First-principles data

* non-crystalline Ga-Zn oxide of metal composition Ga:Zn = 1:2, Zn atom (bonded to 4 O at 1.94 to 2.02 Å) (the highest in coupling of 3 such), defect-free, quenched sample 2: HSE06 on r²SCAN geometries (remark: such values missed their lab check; a learned potential made the glass) ⁶⁷Zn C_Q 20.5 MHz
* amorphous phase of In-Ga-Zn-O with 3:1:1 cation stoichiometry, Zn atom (bonded to 4 O; 2.75 Å from the defect) at an O vacancy (charge 0; the missing O was bonded to 2 In and 1 Zn; nearest metals In at 1.3 Å, In at 2.2 Å, Zn at 2.8 Å, Ga at 3.2 Å and In at 3.5 Å): LAK on r²SCAN geometries (remark: such values missed their lab check; a learned potential made the glass; includes a lasting rearrangement of the glass) ⁶⁷Zn C_Q -27.6 MHz
* amorphous phase of In-Ga-Zn-O with 5:1:6 cation stoichiometry, Zn atom (bonded to 3 O; to 4 O without the defect; 2.97 Å from the defect) at an O vacancy (charge +2; the missing O was bonded to 1 In, 1 Ga and 2 Zn; nearest metals In at 2.2 Å, Zn at 2.6 Å, Zn at 2.8 Å, Ga at 2.9 Å and Zn at 3.0 Å): LAK on r²SCAN geometries (remark: such values missed their lab check; a learned potential made the glass; the structure isn't a minimum in HSE06) ⁶⁷Zn C_Q 56.8 MHz
* non-crystalline In-Zn oxide of metal composition In:Zn = 1:5, Zn atom (bonded to 4 O at 1.91 to 2.03 Å), defect-free, quenched sample 1: r²SCAN with semicore states (remark: such values missed their lab check; a learned potential made the glass) ⁶⁷Zn C_Q 23.5 MHz